Simulation summary

## Ca2InTaO6 [P21/c], window: 80 110
r²SCAN results
wavenumber of the most intense infrared band in the 80–110 cm⁻¹ region: 95 1/cm
maximum IR mode intensity (80–110 cm⁻¹): 122 km/mol per formula unit
volume-normalised total infrared band strength in the range 80–110 cm⁻¹: 0.99 km/mol per Å³
strongest IR line intensity at 80–110 cm⁻¹ normalized to the sum over the entire spectrum: 1 %
ω_max(Γ) without LO-TO splitting: 794 1/cm